Within r2SCAN+rVV10, the (1 0 1) face of MgLiSbO₄ (P4₁22) (remark: perhaps lowered by a distortion) is found to have a surface energy σ of 1.6 J/m2.
The (0 1 0) face of Si₂BP (Cc) was studied in r2SCAN+rVV10, where its surface energy σ equals 1.9 J/m2.
Within r²SCAN, the (0 0 1) face of GaCa₂GeN (P2₁/m) is found to have a surface energy σ of 0.7 J/m2.
The (010) surface of Ti3C2N (Immm) was studied in r²SCAN, where its surface energy σ equals 1.6 J/m2.
Within r2SCAN+rVV10, the (0 1 1) face of HgCa₂As₂ (Cmc2₁) is found to have a surface energy σ of 0.9 J/m2.
The (1 0 1) face of ordered Mg₀.₅Hg₀.₅Te (I-42d) was studied in r²SCAN, where its surface energy σ equals 0.3 J/m2.
Within r²SCAN, the (10-10) surface of Mn5Si3-type Zr5Si3 (P63/mcm) is found to have a surface energy σ of 2.2 J/m2.
Within r2SCAN+rVV10, the (101) surface of PON9 (P21/c) is found to have a surface energy σ of 0.1 J/m2.
Within r²SCAN, the (0 0 1) face of Sr₃SiS₄ (Pmmm) (remark: perhaps lowered by a distortion) is found to have a surface energy σ of 0.8 J/m2.
Within r2SCAN+rVV10, the (010) surface of MgBe2Se3 (Cc) is found to have a surface energy σ of 0.7 J/m2.
Within r²SCAN, the (01-12) surface of FeCo3Al2 (P-3m1) is found to have a surface energy σ of 2.4 J/m2.
The (1 2 0) face of As₄S₃ (tetraarsenic trisulfide) (Pnma) was studied in r2SCAN+rVV10, where its surface energy σ equals 0.2 J/m2.
The (0 1 1) face of TiAlFeO₅ (Cmc2₁) was studied in r²SCAN (remark: may be polar), where its surface energy σ equals 1.1 J/m2.
Within r2SCAN+rVV10, the (01-13) face of Cd₃Se₂S (P3m1) is found to have a surface energy σ of 0.6 J/m2.
Within r2SCAN+rVV10, the (0001) surface of In2TeS2 (R3m) (remark: may be polar) is found to have a surface energy σ of 0.2 J/m2.
Within r²SCAN, the (10-11) surface of C14 ZrFe2 (P63/mmc) is found to have a surface energy σ of 2.5 J/m2.